Relaxed structures from a DFT study of interstitial H at the As core of the 90° Shockley partial in AlAs (F-43m)

They can include metastable forms and reference structures, such as a clean host or a free molecule. Learned potentials proposed many of the starting structures, and made any amorphous part.

The defect in the dipole's cell (Al288As288H, net moment 1 μB), relaxed in r2SCAN:
577
Lattice="19.6482 -19.728 0.0167 22.0094 19.728 -0.0284 0 0 16.0645" pbc="T T T"
Al 22.735 -16.021 0.011
As 22.633 -13.56 0.007
Al 18.012 -12.73 0.008
As 10.986 -10.273 0.016
As 17.979 -10.268 0.007
As 24.897 -10.248 0.003
Al 20.304 -9.449 0.007
As 20.338 -6.988 0.01
As 27.228 -7 0.009
Al 22.658 -6.161 0.008
Al 29.537 -6.212 0.026
Al 8.611 -6.122 0.014
As 29.597 -3.751 0.024
As 36.301 -3.819 0.001
As 8.519 -3.667 0.015
As 15.848 -3.694 -0.002
As 22.779 -3.701 0.011
Al 3.818 -2.86 0.006
Al 18.209 -2.873 0.005
Al 25.097 -2.865 0.003
As 18.572 -0.43 -0.001
Al 1.109 0.418 0.011
Al 7.931 0.405 0.037
As 28.182 2.844 -0.011
As 35.507 2.822 0.033
As 21.187 2.872 0.001
Al 23.513 3.712 0.002
Al 37.827 3.712 -0.007
Al 16.683 3.752 0.003
As 30.641 6.105 0.02
As 16.752 6.194 0.009
As 23.626 6.172 0.002
Al 19.046 6.998 0.003
Al 25.948 7 0.012
Al 32.985 6.966 -0.001
As 12.152 9.422 -0.009
As 19.067 9.449 0.006
As 25.994 9.461 -0.002
Al 14.456 10.211 0.027
Al 21.364 10.282 -0.004
Al 28.32 10.287 0.008
As 21.325 12.741 -0.011
As 28.299 12.75 -0.011
Al 16.727 13.464 0
Al 23.631 13.57 -0.015
Al 18.901 16.819 -0.019
As 3.443 -0.414 0.069
As 14.433 12.657 0.068
Al 31.917 -3.059 0.227
Al 30.541 3.629 0.166
Al 13.972 0.614 0.254
As 32.477 -0.66 0.746
Al 11.648 0.606 1.363
As 34.782 -0.641 1.756
As 12.258 -3.577 1.859
As 28.804 -0.466 1.949
As 10.964 2.931 1.923
As 16.992 -16.844 2.019
Al 19.303 -16.01 2.019
As 19.176 -13.554 2.014
As 26.064 -13.524 1.992
Al 14.481 -12.758 2.016
Al 21.49 -12.733 2.014
As 14.475 -10.279 2.011
As 21.453 -10.275 2.013
As 28.335 -10.277 2.001
Al 30.651 -9.527 2.013
Al 9.826 -9.398 2.028
Al 16.814 -9.447 2.017
Al 23.761 -9.445 2.015
As 30.642 -7.094 2.018
As 16.854 -6.979 2.023
As 23.789 -6.989 2.015
As 9.841 -6.907 2.018
Al 19.193 -6.162 2.019
Al 26.099 -6.181 2.013
Al 12.193 -6.059 1.951
As 5.034 -3.666 2.022
As 19.322 -3.7 2.027
As 26.192 -3.72 2.009
Al 35.16 -3.071 2.017
Al 21.66 -2.864 2.017
Al 28.501 -2.931 2.021
Al 14.701 -2.818 1.989
As 21.971 -0.411 2.018
Al 17.54 0.404 2.039
Al 24.303 0.433 1.985
Al 39.355 0.432 1.98
As 4.226 2.871 1.998
As 17.762 2.864 2.011
As 24.67 2.882 2.009
Al 34.199 3.591 2.022
Al 20.062 3.701 2.015
Al 27.031 3.693 2.016
Al 6.489 3.757 1.963
Al 13.23 3.793 1.973
As 34.147 6.084 1.996
As 13.292 6.229 2.008
As 20.174 6.16 2.012
As 27.128 6.161 2.012
Al 8.713 7.011 1.96
Al 15.6 6.981 2.016
Al 22.479 7.001 2.011
Al 29.474 6.966 2.04
As 15.612 9.424 2.031
As 29.512 9.45 2.011
As 22.519 9.463 2.006
Al 17.907 10.242 2.017
Al 24.833 10.297 2.006
As 17.875 12.694 2.018
As 24.81 12.759 1.997
Al 20.161 13.541 2.001
Al 27.131 13.599 1.999
As 20.053 16 1.989
Al 22.336 16.848 1.982
As 22.014 19.303 1.989
Al 32.938 -6.33 2.123
Al 7.36 -2.788 2.057
As 15.266 -0.424 2.067
Al 4.649 0.427 2.053
As 7.027 -0.341 2.179
As 31.76 2.769 2.151
As 32.903 -3.898 2.261
Al 31.047 0.391 2.44
As 11.791 -0.389 3.677
Al 11.202 -2.759 3.928
As 38.132 -0.427 3.914
Al 27.693 0.407 3.92
Al 35.756 0.406 3.871
As 20.448 -16.85 4.026
Al 22.75 -16.021 4.028
As 15.678 -13.565 4.018
As 22.631 -13.565 4.022
Al 18.008 -12.737 4.02
Al 24.93 -12.74 4.017
As 10.99 -10.273 4.028
As 17.981 -10.276 4.02
As 24.885 -10.289 4.019
Al 20.305 -9.454 4.021
Al 27.189 -9.494 4.013
Al 13.317 -9.398 4.011
As 27.185 -7.054 4.021
As 20.344 -6.994 4.022
As 13.337 -6.911 3.992
Al 29.501 -6.342 4.027
Al 22.661 -6.162 4.021
Al 15.698 -6.122 4.029
Al 8.684 -6.003 4.029
As 29.488 -3.922 4.013
As 36.297 -3.786 4.045
As 15.798 -3.657 4.041
As 22.785 -3.703 4.02
As 8.715 -3.489 4.036
Al 3.8 -2.869 4.022
Al 18.181 -2.855 4.033
Al 25.103 -2.878 4.015
As 3.454 -0.418 4.018
As 25.387 -0.42 3.999
Al 1.139 0.426 4.002
Al 14.087 0.39 4.042
As 28.2 2.84 4.034
As 14.317 2.862 3.967
As 21.196 2.875 4.023
As 35.456 2.852 4.001
As 7.561 3.015 3.998
Al 16.615 3.681 4.01
Al 23.52 3.718 4.015
Al 37.799 3.702 3.983
Al 9.863 3.784 3.952
As 16.718 6.139 4.021
As 9.855 6.23 3.963
As 23.64 6.182 4.015
Al 12.153 7.013 4.011
Al 19.019 6.966 4.018
Al 25.966 7.013 4.015
Al 32.985 6.966 4.01
As 12.148 9.449 4.021
As 19.054 9.422 4.019
As 26.018 9.483 4.009
Al 14.465 10.194 4.048
Al 21.352 10.267 4.014
Al 28.349 10.328 4.01
As 21.319 12.727 4.008
As 28.36 12.812 4
Al 16.726 13.485 4.031
Al 23.622 13.561 4.002
As 23.506 16.018 3.992
Al 18.891 16.845 3.982
As 18.556 -0.412 4.096
Al 20.889 0.422 4.054
Al 30.606 3.626 4.138
As 30.643 6.11 4.065
As 14.455 12.628 4.089
Al 31.704 -3.06 4.251
Al 8.048 0.617 4.271
As 31.183 -0.635 4.769
Al 10.367 0.604 5.384
As 28.886 -0.617 5.798
As 34.831 -0.485 5.907
Al 39.309 0.419 5.934
As 10.976 2.937 5.94
As 16.958 -16.853 6.022
Al 19.282 -16.023 6.029
As 19.167 -13.564 6.03
As 26.063 -13.522 6.04
Al 14.515 -12.718 6.025
Al 21.483 -12.742 6.031
As 21.445 -10.282 6.031
As 28.338 -10.275 6.023
As 14.493 -10.249 6.015
Al 23.753 -9.456 6.026
Al 30.648 -9.504 6.048
Al 9.827 -9.395 6.033
Al 16.83 -9.437 6.026
As 16.871 -6.976 6.023
As 23.777 -7.002 6.031
As 9.841 -6.906 6.034
Al 19.207 -6.159 6.029
Al 26.088 -6.212 6.032
Al 12.19 -6.058 6.02
As 26.161 -3.758 6.032
As 5.012 -3.696 6.02
As 19.342 -3.703 6.028
As 12.248 -3.573 6.023
Al 28.472 -3.04 6.015
Al 35.133 -2.954 6.026
Al 21.68 -2.866 6.033
Al 7.325 -2.805 6.028
As 22.032 -0.418 6.042
Al 24.35 0.438 6.026
As 4.219 2.878 6.026
As 17.733 2.862 6.025
As 24.668 2.89 6.025
Al 13.263 3.725 5.985
Al 20.045 3.693 6.022
Al 27.017 3.708 6.014
Al 34.275 3.698 6.038
Al 6.491 3.758 6.032
As 13.286 6.178 6.007
As 20.166 6.155 6.026
As 27.125 6.173 6.024
As 34.197 6.163 6.013
Al 8.716 7.008 5.984
Al 15.591 6.961 6.032
Al 22.474 6.994 6.02
Al 29.463 6.997 6.042
As 22.515 9.455 6.02
As 29.507 9.473 6.023
Al 17.908 10.229 6.028
Al 24.829 10.285 6.015
As 17.883 12.68 6.026
As 24.801 12.744 6.009
Al 20.162 13.55 6.012
Al 27.119 13.579 6.002
As 20.048 16.014 5.992
Al 22.335 16.858 5.996
As 22.012 19.317 5.972
As 30.641 -7.065 6.058
Al 32.946 -6.31 6.103
Al 14.661 -2.794 6.067
As 6.754 -0.408 6.104
Al 4.483 0.417 6.064
Al 17.363 0.416 6.086
As 31.946 2.827 6.136
As 15.611 9.405 6.051
As 32.916 -3.869 6.176
As 14.98 -0.349 6.193
Al 32.608 0.44 6.432
As 10.223 -0.404 7.683
Al 10.839 -2.782 7.937
Al 35.967 0.389 7.881
As 20.435 -16.852 8.039
Al 22.735 -16.02 8.044
As 15.683 -13.556 8.035
As 22.633 -13.558 8.04
Al 18.012 -12.73 8.04
Al 24.924 -12.696 8.034
As 10.989 -10.258 8.045
As 17.981 -10.267 8.039
As 24.899 -10.247 8.036
Al 27.21 -9.451 8.031
Al 13.328 -9.421 8.027
Al 20.306 -9.447 8.04
As 13.369 -6.951 8.007
As 20.345 -6.985 8.043
As 27.232 -6.996 8.043
Al 22.666 -6.157 8.043
Al 8.612 -6.119 8.045
Al 15.721 -6.145 8.033
As 36.291 -3.805 8.011
As 8.519 -3.665 8.049
As 15.852 -3.691 8.031
As 22.801 -3.694 8.043
Al 3.819 -2.859 8.039
Al 18.213 -2.87 8.04
Al 25.127 -2.866 8.042
As 18.579 -0.428 8.034
As 25.564 -0.416 7.971
As 38.272 -0.436 7.97
Al 1.107 0.419 8.043
Al 20.897 0.42 8.028
Al 27.948 0.411 7.953
As 35.471 2.83 8.031
As 7.626 2.88 8.013
As 21.181 2.874 8.031
As 28.23 2.862 7.999
As 14.398 3.014 8.02
Al 23.503 3.717 8.022
Al 37.8 3.709 8.013
Al 9.881 3.768 7.955
Al 16.681 3.755 8.037
As 30.646 6.13 8.046
As 9.851 6.212 7.987
As 16.751 6.195 8.044
As 23.627 6.176 8.031
Al 12.157 6.984 8.016
Al 19.045 6.999 8.036
Al 25.951 7 8.026
Al 32.986 6.985 8.015
As 12.151 9.424 8.03
As 19.067 9.45 8.039
As 25.994 9.461 8.027
Al 21.364 10.284 8.029
Al 28.316 10.298 8.025
As 21.326 12.743 8.022
As 28.298 12.758 8.019
Al 16.723 13.473 8.025
Al 23.631 13.572 8.017
As 23.518 16.03 8.005
Al 18.893 16.826 8.002
Al 29.543 -6.214 8.063
As 29.607 -3.745 8.061
As 3.442 -0.413 8.102
Al 7.933 0.405 8.071
Al 30.618 3.646 8.063
Al 14.458 10.202 8.057
As 14.437 12.645 8.093
Al 31.929 -3.032 8.24
Al 13.969 0.615 8.29
As 32.499 -0.616 8.699
Al 11.647 0.608 9.398
As 34.781 -0.631 9.768
As 12.259 -3.574 9.891
As 16.98 -16.845 10.037
Al 19.295 -16.012 10.047
As 19.176 -13.555 10.046
As 26.064 -13.521 10.025
Al 14.494 -12.75 10.044
Al 21.49 -12.732 10.047
As 14.48 -10.271 10.042
As 21.456 -10.273 10.046
As 28.335 -10.272 10.036
Al 16.819 -9.442 10.049
Al 23.764 -9.441 10.048
As 23.797 -6.984 10.049
Al 12.195 -6.056 9.983
Al 35.16 -3.064 10.034
Al 21.677 -2.861 10.048
Al 14.703 -2.816 10.021
As 28.878 -0.455 10.017
As 22.026 -0.41 10.032
Al 24.383 0.417 9.992
Al 39.33 0.429 9.995
As 4.227 2.873 10.031
As 10.963 2.933 9.957
As 17.762 2.867 10.045
As 24.66 2.876 10.021
Al 34.209 3.617 10.034
Al 20.062 3.704 10.046
Al 27.003 3.689 10
Al 6.49 3.759 9.996
Al 13.229 3.794 10.007
As 34.158 6.101 10.013
As 13.292 6.23 10.042
As 20.174 6.162 10.044
As 27.128 6.16 10.031
Al 8.713 7.015 9.994
Al 22.479 7.002 10.041
Al 29.458 7.011 10.03
As 22.519 9.463 10.038
As 29.507 9.481 10.036
Al 17.906 10.246 10.047
Al 24.833 10.297 10.034
As 17.871 12.699 10.043
As 24.81 12.76 10.029
Al 20.158 13.545 10.031
Al 27.13 13.6 10.032
As 20.045 16.004 10.013
Al 22.33 16.85 10.011
As 21.997 19.305 10.014
Al 30.648 -9.514 10.05
Al 9.831 -9.39 10.056
As 30.637 -7.078 10.064
As 16.86 -6.975 10.054
As 9.843 -6.901 10.051
Al 32.94 -6.333 10.139
Al 19.2 -6.158 10.051
Al 26.108 -6.171 10.05
As 5.033 -3.666 10.056
As 19.335 -3.696 10.058
As 26.217 -3.709 10.051
Al 28.532 -2.918 10.076
Al 7.359 -2.788 10.091
As 15.266 -0.422 10.099
Al 4.648 0.427 10.086
Al 17.54 0.406 10.071
As 31.768 2.792 10.109
Al 15.6 6.983 10.051
As 15.611 9.427 10.066
As 7.026 -0.34 10.212
As 32.916 -3.908 10.254
Al 31.153 0.394 10.45
As 11.791 -0.389 11.71
Al 30.338 3.815 11.766
As 38.13 -0.427 11.943
Al 35.742 0.385 11.907
As 15.678 -13.569 12.049
Al 24.932 -12.734 12.049
Al 27.195 -9.476 12.048
Al 13.321 -9.395 12.043
As 13.338 -6.909 12.024
Al 11.203 -2.759 11.961
As 3.447 -0.418 12.047
As 25.426 -0.417 12.031
Al 27.767 0.346 12.049
Al 1.129 0.425 12.028
As 35.455 2.838 12.013
As 14.319 2.862 12
As 21.201 2.873 12.05
As 7.561 3.015 12.031
Al 16.617 3.683 12.043
Al 23.525 3.712 12.044
Al 37.804 3.696 12.01
Al 9.863 3.786 11.986
As 9.855 6.232 11.995
As 23.641 6.176 12.043
Al 12.152 7.016 12.044
Al 25.962 7.013 12.037
Al 33.018 6.973 12.027
As 26.017 9.482 12.039
Al 21.351 10.269 12.046
Al 28.345 10.331 12.047
As 21.316 12.728 12.038
As 28.36 12.814 12.035
Al 23.62 13.561 12.034
As 23.501 16.018 12.021
Al 18.887 16.844 12.012
As 20.444 -16.849 12.053
Al 22.747 -16.019 12.059
As 22.633 -13.562 12.054
Al 18.01 -12.738 12.053
As 10.991 -10.27 12.061
As 17.982 -10.277 12.052
As 24.891 -10.28 12.053
Al 20.307 -9.452 12.053
As 20.348 -6.992 12.054
As 27.198 -7.033 12.059
Al 29.506 -6.282 12.071
Al 22.666 -6.158 12.055
Al 15.7 -6.121 12.06
Al 8.685 -6.004 12.063
As 29.528 -3.856 12.082
As 36.295 -3.787 12.067
As 15.801 -3.656 12.071
As 22.796 -3.7 12.053
As 8.715 -3.49 12.069
Al 3.796 -2.869 12.054
Al 18.185 -2.854 12.06
Al 25.118 -2.872 12.061
As 18.571 -0.412 12.117
Al 14.087 0.39 12.073
Al 20.911 0.418 12.066
As 28.115 2.836 12.052
As 16.719 6.142 12.056
As 30.634 6.194 12.086
Al 19.02 6.968 12.051
As 19.053 9.425 12.05
As 12.148 9.453 12.053
Al 14.463 10.204 12.081
As 14.448 12.638 12.12
Al 16.723 13.486 12.058
Al 31.778 -3.013 12.242
Al 8.047 0.617 12.304
As 31.452 -0.617 12.632
H 31.376 2.774 13.136
Al 10.367 0.605 13.417
As 14.492 -10.251 14.048
As 28.92 -0.519 13.995
As 34.942 -0.518 13.995
Al 39.308 0.414 13.968
As 10.976 2.937 13.971
Al 13.263 3.725 14.016
As 13.287 6.177 14.037
As 34.195 6.156 14.047
Al 8.716 7.011 14.015
Al 24.829 10.282 14.049
As 24.8 12.742 14.04
Al 20.159 13.549 14.044
Al 27.119 13.576 14.038
As 20.044 16.013 14.025
Al 22.332 16.857 14.027
As 22.012 19.317 14.004
As 16.958 -16.857 14.054
Al 19.282 -16.025 14.06
As 19.167 -13.564 14.063
As 26.063 -13.52 14.072
Al 14.52 -12.718 14.057
Al 21.483 -12.74 14.063
As 21.447 -10.281 14.064
As 28.339 -10.271 14.055
Al 30.648 -9.495 14.078
Al 9.828 -9.4 14.071
Al 16.83 -9.438 14.058
Al 23.755 -9.449 14.058
As 30.643 -7.056 14.088
As 16.868 -6.978 14.054
As 23.783 -6.995 14.065
As 9.841 -6.911 14.067
Al 32.945 -6.292 14.139
Al 19.205 -6.161 14.06
Al 26.093 -6.189 14.067
Al 12.19 -6.06 14.053
As 5.01 -3.698 14.052
As 19.337 -3.704 14.057
As 26.185 -3.739 14.075
As 12.248 -3.574 14.055
Al 35.157 -2.982 14.075
Al 21.675 -2.868 14.06
Al 28.48 -2.914 14.067
Al 7.324 -2.806 14.06
Al 14.662 -2.795 14.098
As 6.751 -0.409 14.134
As 22.023 -0.42 14.064
Al 4.48 0.417 14.093
Al 17.37 0.414 14.11
Al 24.342 0.428 14.051
As 4.217 2.878 14.056
As 17.739 2.861 14.056
As 24.665 2.884 14.058
Al 20.052 3.69 14.054
Al 27.001 3.729 14.074
Al 34.39 3.702 14.08
Al 6.49 3.759 14.063
As 20.168 6.153 14.057
As 27.109 6.185 14.059
Al 15.59 6.966 14.065
Al 22.477 6.99 14.052
Al 29.438 6.998 14.104
As 15.609 9.412 14.085
As 22.515 9.452 14.051
As 29.506 9.471 14.061
Al 17.907 10.231 14.06
As 17.879 12.681 14.057
As 32.921 -3.853 14.212
As 14.986 -0.35 14.221
Al 32.695 0.267 14.491
As 32.132 2.701 14.492
As 10.221 -0.406 15.714
As 13.365 -6.957 16.04
Al 10.838 -2.784 15.969
As 38.31 -0.442 16.026
Al 27.801 0.387 15.965
Al 36.017 0.383 15.962
As 7.626 2.879 16.043
Al 9.881 3.768 15.986
As 9.852 6.211 16.017
Al 12.158 6.982 16.045
As 23.517 16.028 16.036
As 20.434 -16.853 16.071
As 15.682 -13.556 16.071
Al 24.923 -12.697 16.065
Al 27.209 -9.453 16.062
Al 13.324 -9.429 16.062
Al 15.717 -6.149 16.065
As 25.443 -0.414 16.056
Al 20.888 0.419 16.055
As 14.399 3.012 16.051
